r2SCAN+D4 with independent particles and HSE06's gap run on α-GeS finished: difference in optical absorption threshold between polarizations = 0.61 eV
r²SCAN run on Ta₄Mo₂ZnSn intermetallic [Pmmm, orthorhombic] finished: ΔE_f = 0.02 eV atom⁻¹
r2SCAN+rVV10 with independent particles and G0W0's gap, at long wavelengths run on cesium lithium beryllium chloride (CsLiBe₂Cl₆) [P1, triclinic], gap: G0W0, wavelength: 157, thickness: 500 finished: independent-particle refractive index in the long-wavelength limit = 1.60, long-wavelength birefringence in the independent-particle approximation = 0.006
HSE06 run on francium actinium hafnium oxide (FrAcHf₂O₆) [Pmn2₁, orthorhombic] finished: calculated minimum direct band gap = 4.84 eV